DFT results

compound & space group & system & method & EA [eV] \\
\hline
Ga2 S4 Zn1 & - & (101)-cut slab, approximately 9 Å thick, indexed in the unit cell of the ordered structure & PBEsol & 4.19 \\
Hf1 S4 Sn1(110) & Imma & thickness t = 7.8 Å & LDA & 5.58 \\